| compound | space group | case | method | remark | ΔE_f [eV per atom] |
|---|---|---|---|---|---|
| Cs2AgCl7 | I4/mmm | - | PET-OMat-S (machine-learned potential) | - | -1.17 |
| ScCr3W2 | Cm | - | PBEsol | - | 0.23 |
| Sc6Ga2O | Fm-3m | - | SevenNet-0 (machine-learned potential) | - | -1.03 |
| AlIn4GaP4As2 | Cm | - | LDA | doubtful: it includes the strain energy of another functional's geometry | -0.27 |
| Ba4SbS2 | Cmcm | - | PET-OMat-S (machine-learned potential) | - | -1.52 |
| Ba6Sn3Al2In | Cm | - | PBEsol | - | -0.41 |
| Sb3AsSe6 | P21/m | sheet, 1 layer | PET-OMat-S+D3(BJ) (machine-learned potential) | - | -0.10 |
| Al6SbPAs4 | Cm | - | r2SCAN | - | -0.57 |
| Ca2PtAu | P2_1/m | - | r²SCAN+SOC | - | -0.90 |
| Ag2WSe4 | I-42m | two-dimensional (2D) nanosheet, 1L nanosheet | LDA | doubtful: it includes the strain energy of another functional's geometry | 0.01 |
| IrAl3 | Pnma | - | PET-OMAD-S (machine-learned potential) | - | -0.64 |
| TlAsF6 | R-3 | - | PBEsol | - | -2.09 |
| LaGaSe2 | Pm | - | HSE06 | - | -1.58 |
| Mg6Y3ScCo4 | Cm | - | r²SCAN+rVV10 | - | -0.04 |
| LiCuAg2Cl4 | I-42m | - | SOGGA | - | -0.72 |
| Ag2In2STe2Se | C2 | - | PET-OMat-S (machine-learned potential) | - | -0.35 |
| Ta3SiGe4 | P-43m | - | PET-OMat-S (machine-learned potential) | - | 0.86 |
| Sr2CuS3 | Immm | - | r2SCAN | - | -1.66 |
| BaLaS2F | P4/nmm | - | HSE06 | - | -2.83 |
| Hf2Sb | I4/mmm | - | PBEsol | - | -0.45 |
| Pd3Se2 | R32 | - | PET-OMat-S (machine-learned potential) | - | -0.28 |
| PtAsN | P2_13 | - | PET-OMAD-S (machine-learned potential) | - | 0.00 |
| Fe5Sn | C2/m | - | HSE06 | doubtful: it includes the strain energy of another functional's geometry | -0.01 |
| HfVSe4 | P2_1/m | - | r²SCAN+D3(BJ) | - | -1.15 |